YAu2Al3 in C2/m by DFT-r2SCAN => ε2 at 0.5 eV excluding the intraband (Drude) term 84, ε2 at 0.75 eV excluding the intraband (Drude) term 53, ε2 at 1 eV excluding the intraband (Drude) term 41, ε2 at 1.25 eV excluding the intraband (Drude) term 27, ε2 at 1.5 eV excluding the intraband (Drude) term 20, ε2 at 2 eV excluding the intraband (Drude) term 17
orthorhombic NdNi4Si in Cmmm, No. 65 by DFT-r2SCAN => ε2 at 0.5 eV excluding the intraband (Drude) term 93, ε2 at 0.75 eV excluding the intraband (Drude) term 63, ε2 at 1 eV excluding the intraband (Drude) term 46, ε2 at 1.25 eV excluding the intraband (Drude) term 36, ε2 at 1.5 eV excluding the intraband (Drude) term 27, ε2 at 2 eV excluding the intraband (Drude) term 17
hexagonal SrAg4In6 in P-6m2, No. 187 by DFT-r2SCAN => ε2 at 0.5 eV excluding the intraband (Drude) term 158, ε2 at 0.75 eV excluding the intraband (Drude) term 100, ε2 at 1 eV excluding the intraband (Drude) term 64, ε2 at 1.25 eV excluding the intraband (Drude) term 42, ε2 at 1.5 eV excluding the intraband (Drude) term 30, ε2 at 2 eV excluding the intraband (Drude) term 20
rhombohedral Pb2SbAt in R-3m, No. 166 by r2SCAN+rVV10 => ε2 at 3 eV excluding the intraband (Drude) term 20, ε2 at 5 eV excluding the intraband (Drude) term 2.9
CsCl-type NpAs in Pm-3m, No. 221 by DFT-r2SCAN => ε2 at 3 eV excluding the intraband (Drude) term 12, ε2 at 5 eV excluding the intraband (Drude) term 10
NbMn4Ga in F-43m by DFT-r2SCAN => ε2 at 3 eV excluding the intraband (Drude) term 18, ε2 at 5 eV excluding the intraband (Drude) term 10
orthorhombic Ti5CN4 in Immm, No. 71 by DFT-r2SCAN => ε2 at 3 eV excluding the intraband (Drude) term 5.9, ε2 at 5 eV excluding the intraband (Drude) term 8.8
orthorhombic Y2AlGe2 in Immm, No. 71 by DFT-r2SCAN => ε2 at 3 eV excluding the intraband (Drude) term 15, ε2 at 5 eV excluding the intraband (Drude) term 9.9
orthorhombic YAg7Zn5 in Imm2, No. 44 by DFT-r2SCAN => ε2 at 3 eV excluding the intraband (Drude) term 6.0, ε2 at 5 eV excluding the intraband (Drude) term 5.2
orthorhombic Y5Pd6 in Cmmm, No. 65 by DFT-r2SCAN => ε2 at 0.5 eV excluding the intraband (Drude) term 51, ε2 at 0.75 eV excluding the intraband (Drude) term 36, ε2 at 1 eV excluding the intraband (Drude) term 26, ε2 at 1.25 eV excluding the intraband (Drude) term 22, ε2 at 1.5 eV excluding the intraband (Drude) term 18, ε2 at 2 eV excluding the intraband (Drude) term 16
hexagonal BaCu2Al in P63/mmc, No. 194 by DFT-r2SCAN => ε2 at 0.5 eV excluding the intraband (Drude) term 28, ε2 at 0.75 eV excluding the intraband (Drude) term 20, ε2 at 1 eV excluding the intraband (Drude) term 20, ε2 at 1.25 eV excluding the intraband (Drude) term 18, ε2 at 1.5 eV excluding the intraband (Drude) term 15, ε2 at 2 eV excluding the intraband (Drude) term 8.6
Ta4Fe3 in P6/mmm by DFT-r2SCAN => ε2 at 3 eV excluding the intraband (Drude) term 18, ε2 at 5 eV excluding the intraband (Drude) term 9.2